Calculated properties

According to ωB97M-V with measured sublimation enthalpies, the reaction Mo(CH2CHCHCH2)3(g) + 3/2 NH3(g) → Mo(s) + 21/4 C2H4(g) + 3/2 HCN(g) (remark: this method missed its lab check) has a heat of reaction at 298 K (ΔH) of 1.51 eV.
At the ωB97M-V with measured sublimation enthalpies level, the reaction Ru(C6H6)(tmm)(g) + 2 (CH3)3CNH2(g) → Ru(s) + 8 C2H4(g) + 2 HCN(g) (tmm: trimethylenemethane) (remark: this method missed its lab check) shows a heat of reaction at 298 K (ΔH) of 6.41 eV.